ZrNi4In (space group F-43m), (110) surface / r2SCAN / surface energy γ 1.93 J/m²